(010)-oriented Y6Sb5Se surface [No. 12], 6.4 Å thick film | HSE03 | calculated Eg: 0.0 eV
ZrTeSe4 [No. 12], two-dimensional (2D) nanosheet, 2 ML | HSE06+D3 | calculated Eg: 1.3 eV
Mg4Zn4TeSe7 [No. 6] | MN12-SX | calculated Eg: 2.8 eV
CaY2TiP4 [No. 10] | GAM | calculated Eg: 0.0 eV
Ir4Sb3AsTe4 [No. 1] | HSE06 | calculated Eg: 1.1 eV
HfV5 [No. 10] | HSE06 | calculated Eg: 0.0 eV
(100)-oriented AuAl surface [No. 62], 12.4 Å thick film | r2SCAN+SOC | calculated Eg: 0.0 eV [experiment: bulk AuAl (monoclinic B31, P21/m): band gap 0 eV (metallic, no gap)]
kullerudite (NiSe2), (100) surface plane, 12.1 Å thick film | HSE06 | calculated Eg: 0.0 eV
(10-10)-oriented SrCu3Si2 surface [No. 194], 10.4 Å thick film | HSE06 | calculated Eg: 0.0 eV
(100)-oriented Cd2Hg2ZnSe5 surface [No. 119], 6.4 Å thick film | HISS | calculated Eg: 1.9 eV
(001)-oriented InGaTe3 surface [No. 14], 11.0 Å thick film | HSE06 | calculated Eg: 1.5 eV
Pb8Mg2Te5SSe4 [Amm2] | evGW@r2SCAN | calculated Eg: 0.7 eV
(101)-oriented Ti3RhPt2 surface [No. 123], 10.9 Å thick film | r2SCAN | calculated Eg: 0.0 eV
MgMnSe2 [No. 115] | HSE06 | calculated Eg: 2.6 eV
Mn3Fe, slab model of the (0001) surface, t_film ≈ 12 Å, surface ∥ parent {0001}_hex, Co replacing the outermost Fe | r2SCAN | calculated Eg: 0.0 eV
(11-20)-oriented Al3BN2P2 surface [No. 156], 8.2 Å thick film | HSE12s | calculated Eg: 1.9 eV